DFT results

Q: What does HISS give for a silicon vacancy (V_Si) near the interface of SiO2 with (001)-oriented Si0.5Ge0.5 coherently strained to silicon (7.9 angstroms inside the Si0.5Ge0.5 from interface 1, at a site with 2 Ge and 2 Si bonds) (remark: one site in one model; the same calculation in HSE06 missed its lab check)?
A: The U_eff = E(q+1) + E(q−1) − 2E(q) at q = -1 is 0.31 eV.

Q: What does r2SCAN give for amorphous gallium zinc oxide (2:1 Ga:Zn) with one O replaced by N (site: O, original bonds: O–Ga 1.83 Å, O–Ga 1.84 Å, O–Zn 2.02 Å) (remark: a learned potential made the glass; not checked against measurements, and a related check on crystals missed; a single hole may be bound too weakly; one site in one model)?
A: The effective correlation energy U is 1.43 eV.

Q: What does r2SCAN give for an N vacancy near the interface of SiO2 on the polar faces of Al0.25Ga0.75N (3.9 Å into the Al0.25Ga0.75N from interface 1, the metal face, (0001), of Al0.25Ga0.75N against SiO2, at a site bonded to 2 Al + 2 Ga) (remark: one site in one model; includes a wider rearrangement of the stack; not converged with the cell's size; an unsure charge correction; the same calculation in HSE06 missed its lab check)?
A: The U_eff = E(q+1) + E(q−1) − 2E(q) at q = +2 is -0.01 eV.

Q: What does r2SCAN give for the Fe interstitial near the SiO2/Si(001) interface (model 2) (depth 1.5 Å in Si (interface 1), bonded to 4 O in charge state +2 and to 6 Si in charge state -2) (remark: one site in one model; includes a wider rearrangement of the stack; the defect moves or rebonds away from this site; a charge may be bound only by the small cell)?
A: The U_eff = E(q+1) + E(q−1) − 2E(q) at q = 0 is 0.98 eV.

Task: estimate the TASK result for an H atom in an interstitial position near the boundary between orthorhombic HfO2(100) and amorphous SiO2 (1.9 Å inside a-SiO2 from interface 1, coordinated by 1 O (q = +1) or 1 Si (q = -1)) (remark: one site in one model; the H stays a proton, with its electrons on the stack's own atoms; its depth differs with its charge; the same calculation in HSE06 missed its lab check).
Answer: U_eff = E(q+1) + E(q−1) − 2E(q) at q = 0 -3.60 eV

Q: What does HSE06 give for interstitial hydrogen near the interfaces of a Hf0.5Zr0.5O2/SiO2 bilayer dielectric on Si(001) (0.7 Å into a-SiO2 from interface 2 (first SiO2-Hf0.5Zr0.5O2 interface), bonded to 1 O for q = +1, to 1 Hf for q = -1) (remark: one site in one model; the H stays a proton, with its electrons on the stack's own atoms; its depth differs with its charge; this method missed its lab check)?
A: The U_eff = E(q+1) + E(q−1) − 2E(q) at q = 0 is -4.04 eV.

Task: estimate the TASK result for interstitial carbon close to the interface of nitridated SiO2 on the polar faces of 4H-SiC (5.5 Å into the amorphous SiO2 from interface 1, the Si face, (0001), of 4H-SiC against nitrided SiO2, bonded to 1 O + 1 Si at charge +2, bonded to 1 O + 2 Si at charge -1) (remark: one site in one model; includes a wider rearrangement of the stack; the defect moves or rebonds away from this site; the same calculation in HSE06 missed its lab check).
Answer: U_eff = E(q+1) + E(q−1) − 2E(q) at q = 0 3.41 eV

Q: What does HSE06 give for an As vacancy near the interface of Al0.25Ga0.75As strained in-plane to the GaAs(001) lattice (7.8 angstroms inside the Al0.25Ga0.75As from interface 2, at a site with 1 Al and 3 Ga bonds) (remark: one site in one model; not converged with the cell's size; this method missed its lab check)?
A: The U_eff = E(q+1) + E(q−1) − 2E(q) at q = -1 is 0.53 eV and the U_eff = E(q+1) + E(q−1) − 2E(q) at q = -2 is -0.07 eV.

Task: estimate the r2SCAN result for substitutional indium (In_Hf) near the interface in an amorphous HfO2-on-In2O3 stack, both layers amorphous (at a depth of 2.2 Å in amorphous HfO2 from interface 1, 6-fold coordinated by O) (remark: one site in one model; involves a charge at which the stack's own anions bond to each other; the same calculation in HSE06 missed its lab check).
Answer: U_eff = E(q+1) + E(q−1) − 2E(q) at q = 0 -0.39 eV

Task: estimate the HSE06 result for substitutional magnesium (Mg_Hf) near the interface in an amorphous HfO2-on-InGaZn4O7 stack, both layers amorphous (at a depth of 0.7 Å in amorphous HfO2 from interface 1, 5-fold coordinated by O) (remark: one site in one model; involves a charge at which the stack's own anions bond to each other; this method missed its lab check).
Answer: U_eff = E(q+1) + E(q−1) − 2E(q) at q = 0 0.65 eV

Task: estimate the TASK result for near-interfacial V_O in an amorphous Y2O3/SiO2 bilayer, both layers amorphous (at a depth of 2.7 Å in amorphous Y2O3 from interface 1, 4-fold coordinated by Y) (remark: one site in one model; a nearby site is lower; a lower state of another sort isn't counted; the same calculation in HSE06 missed its lab check).
Answer: U_eff = E(q+1) + E(q−1) − 2E(q) at q = 0 0.61 eV

Q: What does r2SCAN give for N on O's site in amorphous In-Ga-Zn oxide (In:Ga:Zn = 3:1:2) (at an O site originally bonded to Zn at 1.93 Å, In at 2.17 Å, Zn at 2.22 Å, In at 2.26 Å) (remark: a learned potential made the glass; not checked against measurements, and a related check on crystals missed; a single hole may be bound too weakly; one site in one model; includes a lasting rearrangement of the glass)?
A: The effective correlation energy U is 0.28 eV.

Q: What does TASK give for a Ga vacancy near the GaN(0001)/HfO2 interface (GaN (0001) Ga-face against HfO2, interface 1, 6.1 Å into GaN, site bonded to 4 N) (remark: one site in one model; a broken-symmetry spin state; the same calculation in HSE06 missed its lab check)?
A: The U_eff = E(q+1) + E(q−1) − 2E(q) at q = 0 is 0.72 eV.

Task: estimate the TASK result for a silicon vacancy close to the Si(001)/HfSiO4 interface (0.4 Å into the Si from interface 1, the upper (001) face of Si against HfSiO4, at a site bonded to 2 O + 2 Si) (remark: one site in one model; includes a wider rearrangement of the stack; not converged with the cell's size; the same calculation in HSE06 missed its lab check).
Answer: U_eff = E(q+1) + E(q−1) − 2E(q) at q = -1 -0.41 eV

Task: estimate the HSE06 result for an O vacancy near the interface of amorphous La2O3 on amorphous HfO2 (2.3 Å into the amorphous La2O3 from interface 1, at a site bonded to 4 La) (remark: one site in one model; not converged with the cell's size; this method missed its lab check).
Answer: U_eff = E(q+1) + E(q−1) − 2E(q) at q = -1 0.42 eV

Task: estimate the HSE06 result for interstitial O near the β-Ga2O3(-201)/a-Al2O3 interface (0.7 Å into the β-Ga2O3 from interface 1, bonded to 1 Al + 1 Ga + 1 O at charge +1, bonded to 3 Al at charge -2) (remark: one site in one model; the defect moves or rebonds away from this site; its depth differs with its charge; this method missed its lab check).
Answer: U_eff = E(q+1) + E(q−1) − 2E(q) at q = 0 2.03 eV and U_eff = E(q+1) + E(q−1) − 2E(q) at q = -1 -0.46 eV